Sc₃P (#62) by r2SCAN meta-GGA → energy of formation -0.89 eV/atom
HfNbHS₄ (#156) by r2SCAN+D4 → energy of formation -1.30 eV/atom
CsAgZrTe₃ (#63) by r2SCAN meta-GGA → energy of formation -0.95 eV/atom
LaHI₂ (#160) by r2SCAN+rVV10 → energy of formation -1.51 eV/atom
YThH₆ (#200) by GGA-PBE → energy of formation -0.51 eV/atom
BaAg₂Hg₂O₄ (#125) by r2SCAN meta-GGA → energy of formation -0.95 eV/atom
CaZrS₂ (#166) by r2SCAN meta-GGA → energy of formation -1.97 eV/atom
BaHgO2 (R-3m) by r2SCAN+rVV10 → energy of formation -1.79 eV/atom
Nd₃CuSnS₇ (#173) by GGA-PBEsol → energy of formation -1.49 eV/atom
NaSbO2 (P21) by HSE06 hybrid DFT → energy of formation -1.45 eV/atom
NiPS₄ (#132) by r2SCAN meta-GGA → energy of formation -0.26 eV/atom
CeGeO4 (I41/amd) by r2SCAN meta-GGA → energy of formation -2.73 eV/atom